Crystal & Symmetry & Theory & Electron effective mass at 14° from the c axis [m_e] & Electron effective mass me* along the b direction [m_e] & me* at 14° from the (100) plane normal [m_e] \\
\hline
Sm2Te4O11 & C2/c & r²SCAN & 1.1 & 3.0 & 3.9 \\